| Compound | Symmetry | Case | Theory | Lattice constant a [Å] | Lattice constant b [Å] | Lattice constant c [Å] | Density [g/cm³] | Mean distance to the nearest neighbour [Å] | Mean distance from the Hg site to its 6 nearest neighbours [Å] |
|---|---|---|---|---|---|---|---|---|---|
| Bi1 Hg1 O1 Te1 | #67 | under an applied pressure of 1.5 GPa | r2SCAN | 5.783 | 5.718 | 11.27 | 9.860 | 2.656 | 2.929 |